zinc-blende ZnS (space group #216), Br in an interstitial position, lowest-energy state along the hop path / HSE06 hybrid DFT (remark: not checked against measurements) / lowest principal value of the elastic dipole (positive if it expands the crystal) (charge +1, Fermi level at the valence band top) 12.1 eV / middle principal value of the elastic dipole (positive if it expands the crystal) (charge +1, Fermi level at the valence band top) 14.8 eV / highest principal value of the elastic dipole (positive if it expands the crystal) (charge +1, Fermi level at the valence band top) 22.3 eV
reconstructed, F-bearing fluorinated wurtzite ZnO(10-10) surface with 4.5 HF/nm² adsorbed, cell area 1.34 nm² / r2SCAN+rVV10 (remark: a rebuilt layer, which a real surface needn't reach; from a provisional projection) / mean ICOHP of the intact back bonds to O before the modification (lifted surface Zn bonded to 1 F of the added atoms) -2.19 eV / mean ICOHP of the intact back bonds to O after the modification (lifted surface Zn bonded to 1 F of the added atoms) -1.69 eV
Ru diffusion along the coincidence interface of Cu(111) with two sheets of graphene, 12:13 coincidence cell, 16.1° rotation, graphene strained -1.5% and -1.5% / RPBE+D4 (remark: the same calculation in r2SCAN missed its lab check; an idealized interface) / energy of the substitutional Ru above the most stable state of Ru there 0.00 eV / energy of the pair of substitutional Ru and a vacancy on Cu sites above the most stable state of Ru there 1.08 eV
amorphous In-Ga-Zn oxide (In:Ga:Zn = 2:3:1), O atom (bonded to 2 In and 1 Ga; 3.10 Å from the defect) at an O vacancy (charge 0; the missing O was bonded to 2 In and 2 Ga; nearest metals In at 1.9 Å, Ga at 1.9 Å, Ga at 2.4 Å, In at 2.4 Å and In at 3.6 Å) / r2SCAN meta-GGA (remark: not checked against measurements; a learned potential made the glass; with the core hole its sign may differ) / initial-state O 1s binding-energy shift (relative to its element's mean in the defect-free film) 0.30 eV / initial-state O 1s binding-energy shift (relative to the same atom without the defect) -0.01 eV
Co(CH2CHCH2)(CO)3* dissociation into Co(CO)3* and CH2CHCH2* on Co(0001) / harmonic transition-state theory on r2SCAN+rVV10//rev-vdW-DF2 (remark: the same calculation in rev-vdW-DF2 missed its lab check on barriers; a ligand is bound by another atom than usual; its magnetic state may differ from rev-vdW-DF2's; it probably has a faster way to split) / log10 of the forward rate constant in s⁻¹ (200 °C) 12.3 / log10 of the forward rate constant in s⁻¹ (300 °C) 12.5 / log10 of the forward rate constant in s⁻¹ (400 °C) 12.7 / log10 of the backward rate constant in s⁻¹ (300 °C, per site at unit coverages) 3.6
zinc-blende GaP (space group F-43m), Si on Ga's site next to a vacancy of Ga, charge -1, spin 1/2, about C1 symmetry, nucleus: P with 3 Ga at 2.32 to 2.34 Å, 3.6 Å from the atom with the most spin / r2SCAN on HSE06 geometries / net spin on the atom (in its Voronoi cell) 0.083 electrons
amorphous In-Ga-O with In:Ga = 2:1, O atom (bonded to 1 In and 3 Ga at 1.90 to 2.19 Å), defect-free, melt-quenched sample 7 / HSE06 on r2SCAN geometries (remark: such values missed their lab check; a learned potential made the glass) / quadrupole coupling C_Q of ¹⁷O 2.15 MHz
grain-boundary diffusion of Si along the (20-21)[1-210] symmetric tilt boundary of hcp Ru / RPBE (remark: the same calculation in r2SCAN missed its lab check) / migration barrier of the pair of substitutional Si and a vacancy on Ru sites (along [1-210]) 1.15 eV / migration barrier of the pair of substitutional Si and a vacancy on Ru sites (along [10-1-4]) 2.31 eV
amorphous In-Zn-O with In:Zn = 2:1, O atom (bonded to 2 In and 2 Zn; 2.98 Å from the defect) at interstitial H (charge -1; as a hydroxyl; nearest metals Zn at 2.4 Å, In at 2.6 Å, In at 2.7 Å, Zn at 2.8 Å and In at 2.9 Å) / HSE06 on r2SCAN geometries (remark: such values missed their lab check; a learned potential made the glass; it may ionize in a larger cell; metals trap two of the electrons, and in HSE06 such forms are almost never as stable as charge +1; includes a lasting rearrangement of the glass) / quadrupole coupling C_Q of ¹⁷O 1.58 MHz
the reaction Rh(C2H4)2* → Rh(C2H4)* + C2H4* on Al/Rh-terminated RhAl(110) precovered with 11.9 Al per nm², 1.01 nm² cell / rev-vdW-DF2 (remark: this method missed its lab check on clean surfaces' barriers; it binds differently on the clean surface) / energy of the transition state less that on the clean surface, both relative to the gas -1.64 eV
Si(100)-(2×1), with one H on each dimer atom, one impact of a neutral 25 eV Xe atom, incident along the normal, on a line that passes 1.92 Å from Si 1.2 Å below the top and 0.14 Å from Si 2.5 Å below the top, slab at 0 K, depths below the host's highest atom, negative above it / r2SCAN molecular dynamics (remark: one trajectory, not a mean) / depth of the projectile (at 63.9 fs) 0.22 Å / depth of the projectile (at 68.3 fs) 0.42 Å / depth of the projectile (at 162.4 fs) 2.97 Å / depth of the projectile (at 279 fs) 3.69 Å / depth of the projectile (at 404.4 fs) 3.03 Å / depth of the projectile (at 571.6 fs) 2.24 Å
gas-phase dissociative ionization e⁻ + TaMeCl4 → TaMeCl3 + Cl⁺ + 2 e⁻ / CCSD(T)//ωB97X-D3(BJ) (remark: not checked against measurements) / thermochemical threshold energy at 0 K 16.74 eV
InAl3P4 (space group P-43m), F on P's site, an ordered alloy / r2SCAN with HSE06 band edges (remark: the host's gap may be too narrow) / transition level above valence band (+2/0) 0.90 eV / transition level below conduction band (+2/0) 1.51 eV
an O vacancy near the interface of SiO2 on Si0.75Ge0.25(110) strained to Si, 5.1 Å into the amorphous SiO2 from interface 1, at a site bonded to 2 Si / TASK (remark: one site in one model; one charge is only metastable; the carrier is trapped on other atoms nearby; its rebonding leaves an atom further out short of a bond; the defect moves or rebonds away from this site; the same calculation in HSE06 missed its lab check) / transition level above valence band of Si0.75Ge0.25 (+1/0) -1.48 eV
amorphous In-Ga-Zn-O (In:Ga:Zn = 1:4:1), O atom (bonded to 2 Ga and 1 Zn; 3.65 Å from the defect) at interstitial H (charge +1; as a hydroxyl; nearest metals Ga at 2.4 Å, Zn at 2.5 Å, In at 2.6 Å, In at 2.8 Å and Zn at 3.4 Å) / LAK on r2SCAN geometries (remark: such values missed their lab check; a learned potential made the glass) / quadrupole coupling C_Q of ¹⁷O 5.44 MHz
amorphous In-Ga-Zn-O (In:Ga:Zn = 1:3:6), nearest metal to an H on metal at interstitial H (charge -1) / HSE06 ΔSCF on r2SCAN geometries (remark: not checked against measurements; a learned potential made the glass; without the cell's charged background, about 0.2 eV higher per unit of positive charge; some sites include a lasting rearrangement of the glass; most sites probably have a lower form) / core-level Zn 2p binding-energy shift (relative to its element's mean in the defect-free film, mean over the 18 sites where it's bonded to 3 O and 1 H) 0.10 eV / core-level Zn 2p binding-energy shift (relative to its element's mean in the defect-free film, mean over the 5 sites where it's bonded to 4 O and 1 H) 0.04 eV
third saddle point in the aqueous-phase reaction of OH⁻ with the Si-Si bond of SiF3-SiH2SiH3 (Si cluster model), 3 further explicit waters, etchant at 1 mol/L, associative path; at this point: Si-Si breaks / B3LYP-D4/C-PCM / Si-Si distance (bond to the leaving group) 3.272 Å / magnitude of the imaginary frequency 121 cm-1
an O vacancy near the interface of SiO2 on the polar faces of Al0.25Ga0.75N, 1.4 Å into the amorphous SiO2 from interface 1, the metal face, (0001), of Al0.25Ga0.75N against SiO2, at a site bonded to 1 Ga + 2 Si / HSE06 hybrid DFT (remark: one site in one model) / net spin moment (charge state 0) 0.00 μB / shortest distance across the vacancy, Si-Ga (charge state 0) 4.03 Å
Hf at a Σ3(110) twist GB in bcc Mo, most compressed Mo substitutional site, solute coverage 1/0.84 nm⁻² / r2SCAN meta-GGA (remark: this method missed its lab check) / segregation energy from a substitutional site in bulk Mo (negative if bound) 0.10 eV
rutile GeO2 (space group P42/mnm), Rh on Ge's site, in its lowest form at each charge / DD-r2SCAN (remark: the supercell may bias an open shell's anisotropy; not checked against measurements) / slope of the formation energy with tensile biaxial strain in the (001) plane (charge 0) -24 meV/% / slope of the formation energy with tensile strain under uniaxial stress along [100] (charge 0) -6 meV/%
gas-phase ligand exchange Rh(C2H4)2(acac) + SiH2Cl2 → Rh(C2H4)2Cl + SiH2ClOC(CH3)(CHC(CH3)(O)), acac: acetylacetonate / transition-state theory with Eckart tunneling on PBE0-D3(BJ)//ωB97X-D3(BJ) (remark: not checked against measurements) / log10 of the rate constant in cm³ molecule⁻¹ s⁻¹ (100 °C, high-pressure limit) -24.2 / log10 of the rate constant in cm³ molecule⁻¹ s⁻¹ (200 °C, high-pressure limit) -22.4 / log10 of the rate constant in cm³ molecule⁻¹ s⁻¹ (300 °C, high-pressure limit) -21.1 / log10 of the rate constant in cm³ molecule⁻¹ s⁻¹ (400 °C, high-pressure limit) -20.2
reaction Ir(EtCp)(cod)* → Ir(cod)* + (EtCp)* on Ir(211) precovered with 7.7 NH per nm², 1.82 nm² cell, cod: 1,5-cyclooctadiene / RPBE//rev-vdW-DF2 (remark: an adsorbed state may be short-lived; the saddle has no imaginary mode on a rigid slab; DFT didn't follow the whole path; the reactant is unbound in this method, so this means little) / activation barrier from the adsorbed reactant 1.87 eV
Hf_Mg-doped MgZnO2 (Pmc21) at 6.25% site fraction, 1.3×10²¹ Hf/cm³, chemically ordered alloy, periodic neutral impurities, r2SCAN lattice of the undoped host, spin-orbit coupling neglected / TASK on r2SCAN geometries (remark: not checked against measurements) / Fermi level above the conduction band edge 1.451 eV
(10-10) face of beta-Si3N4 carrying 4.5 NH2 sites and 4.5 NH sites per nm², band of the antisymmetric N-C stretch of CH3 bonded to N (3 modes per cell) at the reacting site after the step N-H* + Hf(NMe2)4 → N-Hf(NMe2)3* + HNMe2, simulation cell of 1.3 nm² / r2SCAN+rVV10 (remark: the product may have lower forms) / mean length of the stretching bonds 1.445 Å / Cartesian force constant between the bond's two atoms (along the bond) 20.5 eV/Å²
the reactant complex of the gas-phase ligand exchange Pt(CH2CHCH2)2 + Ga(CH3)3 → Pt(CH2CHCH2)(CH3) + Ga(CH2CHCH2)(CH3)2, singlet / PBE0-D3(BJ)//ωB97X-D3(BJ) (remark: not checked against measurements) / enthalpy at 298 K relative to the separated reactants -37.0 kJ/mol
4H-SiC (space group #186), pair made of a substitutional vanadium impurity at the Si site and a Si-on-C antisite, 4H polytype, charge 0, spin 1/2, on the quasi-cubic site of C and the quasi-cubic site of Si, about C1 symmetry, nucleus: V with 4 C at 1.90 to 2.40 Å and 2 Si at 2.28 to 2.61 Å, part of the defect and with the most spin / r2SCAN on HSE06 geometries (remark: transition-metal guests' couplings missed their lab check; the orbital term is left out, and may be large) / isotropic ⁵¹V hyperfine coupling a -1.35 MHz / axial ⁵¹V hyperfine coupling b (A∥ = a + 2b) -71.6 MHz
H diffusion along the Σ9 (114)[1-10] symmetric tilt grain boundary in bcc W / RPBE (remark: the same calculation in r2SCAN missed its lab check) / energy of the substitutional H above the most stable state of H there 1.85 eV / energy of the interstitial H above the most stable state of H there 0.00 eV
monoclinic HfO2 (space group P21/c), Pb on Hf's site, charge -1, spin 1/2, about C1 symmetry, nucleus: Pb with 7 O at 2.16 to 2.46 Å, part of the defect and with the most spin / HSE06 hybrid DFT (remark: this charge is never the stable one; the isotropic part lacks core polarization) / principal ²⁰⁷Pb hyperfine value (smallest in size) 43781 MHz / principal ²⁰⁷Pb hyperfine value (middle in size) 43801 MHz / principal ²⁰⁷Pb hyperfine value (largest in size) 43870 MHz
amorphous In-Ga-Zn oxide (In:Ga:Zn = 2:1:2), Ga atom (with a share of the trapped electrons; neighbours O at 1.92, 1.94 and 1.97 Å; nearest metal Zn at 2.41 Å; 1.82 Å from the defect) at an O vacancy holding one H (charge -1; as H on metal; the missing O was bonded to 1 In, 1 Ga and 1 Zn; nearest metals Ga at 1.8 Å, Zn at 1.9 Å, Zn at 2.5 Å, In at 2.7 Å and Ga at 3.6 Å) / r2SCAN meta-GGA (remark: a learned potential made the glass; it may ionize in a larger cell; metals trap two of the electrons, and in HSE06 such forms are almost never as stable as charge +1) / gain of s electrons in the atom's sphere (relative to the same atom without the defect) 0.14
unsupported 6-cation-layer Hf0.5Zr0.5O2 (-111) slab cleaved from the monoclinic P21/c phase, Hf and Zr in alternate planes, with 2 H2O taken up on each face, doped with 2 N for O and 1 O vacancy per 44 Å² cell, dopants in the outermost cation layer at the face with the higher vacuum level before doping / one-shot HSE06 on r2SCAN+rVV10 orbitals and geometries (remark: the same calculation in r2SCAN+rVV10 missed its lab check) / segregation energy from the film's middle (negative if favorable) -1.901 eV per N
CHNH(a) → HCN(a) + H(a) on RuAl(110)-Al/Ru / r2SCAN+rVV10//rev-vdW-DF2 (remark: the same calculation in rev-vdW-DF2 missed its lab check; the slab's lower magnetic state isn't used) / activation barrier from the adsorbed reactant 1.25 eV
the gas-phase ligand exchange Ir(hfac)(CO)2 + BH3 → IrH(CO)2 + BH2OC(CF3)(CHC(CF3)(O)), hfac: hexafluoroacetylacetonate / ωB97X-D3(BJ) / transition-state entropy at 298 K and 1 bar (relative to the separated reactants, singlet path, step 2 of 2) -150.9 J/(mol K) / zero-point contribution to the transition-state enthalpy (relative to the separated reactants, singlet path, step 2 of 2) 10.0 kJ/mol